Simulation summary

crystal	space group	theory	remark	mixing energy relative to SnS$_{2}$ and TiS$_{2}$ in the P-3m1 structure [meV atom⁻¹]
TiSn$_{2}$S$_{6}$	P-31m	LAK	doubtful: it includes the strain energy of another functional's geometry	62.75